{"formula": "Mo at the (21-31) twin boundary in hcp Ru", "case": "substituting for Ru, 3.21 solute atoms per nm²", "xc": "r²SCAN", "shortest Mo–Ru interatomic distance [Å]": 2.46, "Bader charge on the molybdenum solute [e]": 0.86, "expansion normal to the boundary relative to the clean boundary [Å]": 0.05}